Simulation summary

Q: What does optB88-vdW//r2SCAN+rVV10 give for bis(ethylcyclopentadienyl)ruthenium adsorbed on a full inhibitor layer of phenylphosphonic acid (bound by PhPO3H2 → PC6H6O3* + ½ H2; 4.5 per nm²), less one molecule per cell, on bare TiN(100) (1.78 nm² cell) (remark: not checked against measurements)?
A: The molecular adsorption energy (negative if bound) is -0.94 eV.

Task: estimate the transition-state theory on HSE06-D3(BJ)//r2SCAN+rVV10 result for the reaction OH* + Si(OH)(OtBu)3 → C12H27O4Si* + H2O (Si(OH)(OtBu)3 = tris(tert-butoxy)(hydroxy)silane) at a full inhibitor layer of (dimethylamino)trimethylsilane (bound by SiMe3(NMe2) + H* → SiC3H9* + C2H7N; 2.8 per nm²) on amorphous SiO2 with 4.1 OH per nm² (1.45 nm² cell, gas at 10 Pa) (remark: not checked against measurements; one patch of a glass that a learned potential made; the slab has a lower form; with estimated vibrations).
Answer: Arrhenius activation energy of the reaction from the adsorbed state (250 °C) 2.89 eV, log10 of the rate constant of the reaction from the adsorbed state in s⁻¹ (250 °C) -15.3 and log10 of the reaction probability per collision (250 °C) -28.3

Q: What does r2SCAN+rVV10 give for the reaction C10H23Si* + H2 → C10H24Si + H* at a full inhibitor layer of (dimethylamino)dimethyl(octyl)silane (bound by SiMe2(nOct)(NMe2) + H* → SiC10H23* + C2H7N; 2.7 per nm²) on amorphous Al2O3 surface with an OH density of 7.2 nm⁻² (1.11 nm² periodic slab model) (remark: one patch of a glass that a learned potential made; the slab has a lower form)?
A: The length of the new H-O bond in the product is 0.96 Å.

Q: What does transition-state theory on optB88-vdW//r2SCAN+rVV10 give for tris(tert-butoxy)(hydroxy)silane adsorbed on a full inhibitor layer of butanethiol (bound by BuSH → C4H9S* + ½ H2; 5.7 per nm²) on bare (0001) face of ruthenium (supercell area 1.57 nm², p_gas = 10 Pa) (remark: not checked against measurements; with estimated vibrations)?
A: The log10 of the equilibrium fractional coverage by the intact molecule, ignoring reactions (250 °C) is -7.2.